{"compound": "single Fe adatom on α-cristobalite SiO2(101) with 4.9 single silanols per nm²", "system": "not reacted with the substrate", "method": "GGA-PBEsol", "remark": "the same calculation in r2SCAN+rVV10 missed its lab check", "binding energy relative to the free atom (positive = bound) [eV]": 0.77}
{"compound": "single Mg adatom on hydroxylated monoclinic HfO2(-111), with 2.3 terminal OH and 2.3 bridging OH per nm²", "system": "not reacted with the substrate", "method": "rev-vdW-DF2", "remark": "the same calculation in r2SCAN+rVV10 missed its lab check", "binding energy relative to the free atom (positive = bound) [eV]": 0.57}
{"compound": "individual indium atom on otherwise adsorbate-free silicon (100) with rows of buckled dimers forming a p(2×2) structure", "system": "not reacted with the substrate", "method": "rev-vdW-DF2", "remark": "the same calculation in r2SCAN+rVV10 missed its lab check", "binding energy relative to the free atom (positive = bound) [eV]": 2.58}
{"compound": "a single Sn adatom on bare C54-TiSi2(001)", "system": "unreacted with the surface", "method": "GGA-PBEsol", "remark": "the same calculation in r2SCAN+rVV10 missed its lab check; the program warned about an electronic state; the thin slab distorts; the surface is metastable, as it has a lower form", "binding energy relative to the free atom (positive = bound) [eV]": 4.20}
{"compound": "isolated Ti atom adsorbed on the basal plane of single-layer 1T-PtSe2", "system": "including reactions with the surface", "method": "rev-vdW-DF2", "remark": "the same calculation in r2SCAN+rVV10 missed its lab check; an atom lies within the surface; it reacts with the surface, and a lower structure may well be missing", "binding energy relative to the free atom (positive = bound) [eV]": 6.01}
{"compound": "single Pd adatom on uncoated TaC(100)", "system": "not reacted with the substrate", "method": "r2SCAN+rVV10", "remark": "this method missed its lab check", "binding energy relative to the free atom (positive = bound) [eV]": 3.62}
{"compound": "isolated Sn atom on W(110) with a (2×1) O superstructure (1/2 ML, triply coordinated hollow sites)", "system": "not reacted with the substrate", "method": "r2SCAN+rVV10", "remark": "this method missed its lab check", "binding energy relative to the free atom (positive = bound) [eV]": 3.58}
{"compound": "single Au adatom on uncoated RuO2(110)", "system": "not reacted with the substrate", "method": "r2SCAN+rVV10", "remark": "this method missed its lab check; the slab's magnetism may be an artefact", "binding energy relative to the free atom (positive = bound) [eV]": 1.88}
{"compound": "single Nb adatom on β-Si3N4(10-10) with 4.5 NH2 and 4.5 NH per nm²", "system": "not reacted with the substrate", "method": "r2SCAN+rVV10", "remark": "this method missed its lab check; rests on an intact structure that is metastable against reacting with the surface", "binding energy relative to the free atom (positive = bound) [eV]": 1.74}
{"compound": "single Fe adatom on Ru(0001), with a quarter layer of O in hcp hollows (2×2)", "system": "including reactions with the surface", "method": "RPBE", "remark": "the same calculation in r2SCAN+rVV10 missed its lab check; it reacts with the surface, and a lower structure may well be missing", "binding energy relative to the free atom (positive = bound) [eV]": 2.96}
{"compound": "single Ta adatom on uncoated ZrN(100)", "system": "not reacted with the substrate", "method": "GGA-PBEsol", "remark": "the same calculation in r2SCAN+rVV10 missed its lab check", "binding energy relative to the free atom (positive = bound) [eV]": 5.29}
{"compound": "single Al adatom on bare rutile TiO2(110)", "system": "not reacted with the substrate", "method": "r2SCAN+rVV10", "remark": "this method missed its lab check; an atom lies within the surface; the intact adatom is only metastable; depends on the slab's thickness", "binding energy relative to the free atom (positive = bound) [eV]": 5.04}
{"compound": "isolated Au atom on Mo(110) with a (2×1) O superstructure (1/2 ML, triply coordinated hollow sites)", "system": "not reacted with the substrate", "method": "RPBE", "remark": "the same calculation in r2SCAN+rVV10 missed its lab check", "binding energy relative to the free atom (positive = bound) [eV]": 2.22}
{"compound": "a single Mg adatom on bare AlN(10-10)", "system": "unreacted with the surface", "method": "HSE06+D3(BJ)//r2SCAN+rVV10", "remark": "the same calculation in r2SCAN+rVV10 missed its lab check", "binding energy relative to the free atom (positive = bound) [eV]": 1.56}
{"compound": "single Sn adatom on θ-TaN(0001), with a full layer of NH in the places of the next N", "system": "not reacted with the substrate", "method": "RPBE", "remark": "the same calculation in r2SCAN+rVV10 missed its lab check; an idealized termination", "binding energy relative to the free atom (positive = bound) [eV]": 1.82}